Task: estimate the DFT (r2SCAN) result for Ba3Lu2O6 (space group I4/mmm).
Answer: shear modulus 42.4 GPa, E 111 GPa, Poisson's ratio ν 0.31, density 7.20 g cm⁻³, inverse volume compressibility 96.2 GPa and universal anisotropy index A^U 0.58

Q: What does r2SCAN+rVV10 give for rhombohedral Br8CaPb3 (space group R-3m, No. 166)?
A: The Bader volume averaged over Ca sites is 14.1 Å^3, the Bader volume averaged over Pb sites is 25.2 Å^3 and the Bader volume averaged over Br sites is 39.8 Å^3.

Q: What does DFT (r2SCAN) give for barite-type potassium perchlorate?
A: The Bader volume averaged over K sites is 19.4 Å^3, the Bader volume averaged over Cl sites is 5.3 Å^3 and the Bader volume averaged over O sites is 16.2 Å^3.

Task: estimate the r2SCAN+rVV10 result for monoclinic AgTe4Ti2 (space group P2/m, No. 10).
Answer: PDOS(EF) of silver 4d orbitals per eV per atom of Ag 0.047, PDOS(EF) of titanium 3d orbitals per eV per atom of Ti 1.35, PDOS(EF) of tellurium 5s orbitals per eV per atom of Te 0.011 and PDOS(EF) of tellurium 5p orbitals per eV per atom of Te 0.15

Task: estimate the DFT (r2SCAN) result for monoclinic As4Fe (space group C2/c, No. 15).
Answer: energy separation ΔE to the next valence band 0.16 eV

Q: What does DFT (r2SCAN) give for orthorhombic Mg2OS (space group Pmmn, No. 59)?
A: The pressure coefficient of the band gap dE_g/dP is -9.9 meV/GPa, the calculated V(dE_g/dV) is 0.97 eV, the calculated change in the smallest direct energy gap per unit volumetric strain is 1.10 eV and the inverse volume compressibility is 98.7 GPa.

Q: What does r2SCAN+U give for La2MgMoO6 (space group P21/c)?
A: The shear modulus is 71.7 GPa, the E is 186 GPa, the Poisson's ratio ν is 0.30, the density is 6.44 g cm⁻³, the inverse volume compressibility is 154 GPa and the universal anisotropy index A^U is 0.22.

Task: estimate the DFT (r2SCAN) result for monoclinic Au2Ba6ORh (space group P21/c, No. 14).
Answer: Bader volume averaged over Ba sites 32.5 Å^3, Bader volume averaged over Rh sites 37.5 Å^3, Bader volume averaged over Au sites 46.8 Å^3 and Bader volume averaged over O sites 18.3 Å^3